First-principles data

Crystal  Symmetry  Case  Theory  Remark  Result  measured
Nb10FeCo  I4/mmm  -  r2SCAN  -  N(E) within ~0.4 eV of E$_F$ 1.015 states/eV per atom; spin polarisation near the Fermi level 10.87 %; max. atomic spin moment m$_s$ 2.074 Bohr magnetons  -
AlAsSSe3  P1  -  AFQMC  -  E$_{coh}$ 3.344 eV atom⁻¹  -
Sb$_3$Al$_5$PAs$_7$  Pm, No. 6  -  r2SCAN  -  spectral reflectance at 589 nm 40.63 %; n at 589 nm 3.837; imaginary part of the refractive index at 589 nm 1.567; n at 193 nm 1.252; imaginary part of the refractive index at 193 nm 2.381  -
C$_2$F$_6$Hg$_2$O$_6$S$_2$  P$\bar{1}$, No. 2  at a pressure of 6 GPa  HSE06+D3(BJ)  -  lowest zone-centre optic mode frequency (negative when imaginary) 35.94 cm-1  -
Al$_7$Ni$_5$  Pmm2, No. 25  -  PBEsol  -  ρ 5.189 g cm⁻³; average nearest-neighbor distance ⟨d$_{NN}$⟩ 2.435 angstrom; cell length a 2.804 angstrom; cell length b 7.845 angstrom; c-axis lattice parameter 7.018 angstrom; Al-site bond length averaged over the 12 nearest neighbours 2.684 angstrom  -
Zn3CuO  Pm-3m  on the lattice of Ni3CuO  PBEsol  -  compression modulus 320 GPa  -
tetragonal thallium monoselenide  -  -  WC  doubtful: the gap is so narrow that the bands may be crossed or inverted  theoretical band gap E$_g$ 0.08 eV  band gap 0.74 eV (298 K)
TaCoIr  Cmmm, No. 65  -  MACE-MPA-0 (machine-learned potential)  -  cell volume per atom 14.1 Å^3/atom  -
plutonium(III) oxysulfide  P$\bar{3}$m1, No. 164  +0.8% [0001] uniaxial strain  optB88-vdW+U  -  theoretical band gap E$_g$ 0.37 eV  -
ScZrTaO$_6$  P$\bar{3}$1c, No. 163  -  r2SCAN  -  harmonic mean of the directional hole effective masses 1.158 m_e; G$_{Hill}$ 91.37 GPa; Young's modulus E in the Hill approximation 234.2 GPa; C$_{11}$ 360.1 GPa; C$_{12}$ 165.3 GPa  -
Ti$_3$Pb  I4/mmm, No. 139  -  PET-OMAD-S (machine-learned potential)  -  G$_{Hill}$ 43.48 GPa; Young's modulus E in the Hill approximation 115.1 GPa; C$_{11}$ 142.3 GPa; C$_{12}$ 116.2 GPa; C$_{13}$ 74.94 GPa; C$_{33}$ 161.6 GPa  -
CoNi$_2$Ga  P4/mmm, No. 123  ε$_{biax}$ = -3% in the (001) plane  TM  -  theoretical band gap E$_g$ 0.00 eV  -
ordered Cd$_{0.5}$Zn$_{0.5}$Te  R3m, No. 160  -  PBEsol  -  cell volume per atom 30.8 Å^3/atom  -
PbLaPSe  R3m, No. 160  -  DD-RSH-CAM  -  theoretical band gap E$_g$ 1.17 eV  -
strontium aluminum niobate  Fm$\bar{3}$m, No. 225  ε$_{biax}$ = -1.5% in the (001) plane  LMBJ  doubtful  harmonic mean of the directional hole effective masses 1.317 m_e  -
platinum ditelluride  P$\bar{3}$m1, No. 164  -  r2SCAN  doubtful  c-axis lattice parameter 5.479 angstrom  a = 4.01, c = 5.201 Å (CdI2 type)
Hf$_2$SiGeO$_8$  I$\bar{4}$m2, No. 119  -  PBEsol  -  C$_{33}$ 474.7 GPa; C$_{44}$ 98.31 GPa; ν$_{VRH}$ 0.306; polycrystalline longitudinal sound velocity 7.014 km s⁻¹; transverse elastic wave velocity in the polycrystal 3.707 km s⁻¹; Debye temperature derived from elastic moduli 553.0 K  -
C$_{10}$H$_{12}$P$_2$O$_4$  P$\bar{1}$, No. 2  at a pressure of 1 GPa  HSE06+D3  -  theoretical band gap E$_g$ 4.72 eV  -
In$_5$AlN$_4$P$_2$  P3m1, No. 156  -1% [11$\bar{2}$0] uniaxial strain  PBEsol  -  cell volume per atom 17.4 Å^3/atom  -
W$_3$C$_2$  Cmcm, No. 63  -  PBEsol  -  N(E) within ~0.2 eV of E$_F$ 0.327 states/eV per atom  -
Ni$_9$GaGe$_2$  I4/mmm, No. 139  I4/mmm-ordered, unlike-pair fraction 67%  N12  -  N(E) within ~0.4 eV of E$_F$ 0.941 states/eV per atom; spin polarisation near the Fermi level -4.98 %; max. atomic spin moment m$_s$ 0.053 Bohr magnetons  -
OsNiF$_6$  R$\bar{3}$, No. 148  -  PBEsol+SOC  -  theoretical band gap E$_g$ 0.00 eV  -
In$_2$B$_2$As$_3$Sb  Fmm2, No. 42  -  r2SCAN  -  N(E) within ~0.2 eV of E$_F$ 0.042 states/eV per atom  -
K$_2$Al$_3$  I4/mmm, No. 139  -  HISS+SOC  -  cell volume per atom 30.4 Å^3/atom  -